{"formula": "intermetallic La₄AgAl", "sg": "P2₁/m, #11", "xc": "r²SCAN", "interband imaginary permittivity ε″ at 3 eV": 9.6, "interband imaginary permittivity ε″ at 5 eV": 4.1}
{"formula": "Zr₃NbN₃ (zirconium niobium nitride)", "sg": "Cmcm, #63", "xc": "r²SCAN", "interband imaginary permittivity ε″ at 0.5 eV": 49, "interband imaginary permittivity ε″ at 0.75 eV": 36, "interband imaginary permittivity ε″ at 1 eV": 28, "interband imaginary permittivity ε″ at 1.25 eV": 27, "interband imaginary permittivity ε″ at 1.5 eV": 20, "interband imaginary permittivity ε″ at 2 eV": 17}
{"formula": "HfTaCu₂Si₄ (hafnium tantalum copper silicide)", "sg": "P4mm, #99", "xc": "r²SCAN", "interband imaginary permittivity ε″ at 3 eV": 19, "interband imaginary permittivity ε″ at 5 eV": 14}
{"formula": "Nb₆GaGe (niobium gallium germanide)", "sg": "Pm3̄, #200", "xc": "r²SCAN", "interband imaginary permittivity ε″ at 3 eV": 22, "interband imaginary permittivity ε″ at 5 eV": 10}
{"formula": "δ-Ni2Al3", "sg": "P-3m1", "xc": "r²SCAN", "interband imaginary permittivity ε″ at 3 eV": 12, "interband imaginary permittivity ε″ at 5 eV": 10}
{"formula": "YMgPt2Ge2", "sg": "P-3m1", "xc": "r²SCAN", "interband imaginary permittivity ε″ at 0.5 eV": 20, "interband imaginary permittivity ε″ at 0.75 eV": 31, "interband imaginary permittivity ε″ at 1 eV": 25, "interband imaginary permittivity ε″ at 1.25 eV": 17, "interband imaginary permittivity ε″ at 1.5 eV": 16, "interband imaginary permittivity ε″ at 2 eV": 9.6}
{"formula": "intermetallic CaCu₃Zn₂", "sg": "Cmcm, #63", "xc": "r²SCAN", "interband imaginary permittivity ε″ at 3 eV": 5.7, "interband imaginary permittivity ε″ at 5 eV": 4.4}
{"formula": "intermetallic Sr₃Pt₂Sn₃", "sg": "Cmcm, #63", "xc": "r²SCAN", "interband imaginary permittivity ε″ at 0.5 eV": 46, "interband imaginary permittivity ε″ at 0.75 eV": 25, "interband imaginary permittivity ε″ at 1 eV": 21, "interband imaginary permittivity ε″ at 1.25 eV": 15, "interband imaginary permittivity ε″ at 1.5 eV": 14, "interband imaginary permittivity ε″ at 2 eV": 13}